DFT (LDA) predicts that tetragonal Ag2HgO4 (No. 88) has a calculated band gap of 0.70 eV. HSE03 predicts that the (101) surface plane of tetragonal ThFe2Ge2 (No. 139) (7.5-Å-thick slab) has a calculated band gap of 0.00 eV.